Calculated properties

Within DFT (r2SCAN), the CsCl-type NiAl Σ3 (111)[11̄0] symmetric tilt boundary with Si replacing Ni (7.04 solute atoms/nm²) is found to have a shortest Si-Ni contact of 2.30 Å, a shortest Si-Al contact of 2.68 Å, a Q_Bader of solute Si of -0.70 e and a segregation-induced normal expansion of the grain boundary, relative to the undecorated boundary of 0.57 Å.